Simulation summary

transition-state theory on ωB97M-V//r2SCAN+rVV10 run on amorphous HfO2 with 6.7 OH per nm², reaction C2F3O2* + H2O → CF3COOH + OH* at a full inhibitor layer of CF3COOH (bound by CF3COOH + OH* → C2O2F3* + H2O; 4.2 per nm²), 1.19 nm² cell, gas at 10 Pa (remark: r2SCAN+rVV10 missed its lab check on layers' densities and losses; a higher saddle may lie on the way; an upper limit; one patch of a glass that a learned potential made; the loss may only thin the layer) finished: log10 of the net rate per site in s⁻¹, ignoring competing reactions (150 °C) = -9.5, log10 of the net rate per site in s⁻¹, ignoring competing reactions (250 °C) = -4.7, log10 of the net rate per site in s⁻¹, ignoring competing reactions (350 °C) = -3.2, log10 of the net rate per site in s⁻¹, ignoring competing reactions (450 °C) = -2.6